Calculated properties

At the DFT-LDA level, α-La2S3 (+1% (001) biaxial strain) shows a distance from La to its farthest first-shell neighbor of 3.112 Å and a strain perpendicular to the (001) plane of -0.859 %.
According to DFT (PBE), Al4Pd3Ag3La2 [#38] (-2.4% (100) biaxial strain) has a distance from La to its farthest first-shell neighbor of 3.656 Å and a strain perpendicular to the (100) plane of 2.046 %.
According to DFT (PBEsol), SnZnPd2La2 [#7] (+1.2% (100) biaxial strain) has a distance from La to its farthest first-shell neighbor of 3.978 Å and a strain perpendicular to the (100) plane of -2.500 %.
At the DFT (PBE) level, CoMnLa [#74] (-1.5% (001) biaxial strain) shows a distance from La to its farthest first-shell neighbor of 3.291 Å and a strain perpendicular to the (001) plane of 1.860 %.
According to DFT (PBEsol), LaSb2 [#63] (-1% (001) biaxial strain) has a distance from La to its farthest first-shell neighbor of 3.612 Å and a strain perpendicular to the (001) plane of 0.951 %.
According to DFT (PBE), Ta2YLaO8 [#3] ([010] axis strained uniaxially by +0.5%) has a distance from La to its farthest first-shell neighbor of 2.697 Å.
According to DFT-LDA, orthorhombic TaLaO4 has a distance from La to its farthest first-shell neighbor of 2.852 Å.
According to r2SCAN meta-GGA, AuLa [#63] (+0.5% (001) biaxial strain) has a distance from La to its farthest first-shell neighbor of 3.262 Å and a strain perpendicular to the (001) plane of -0.580 %.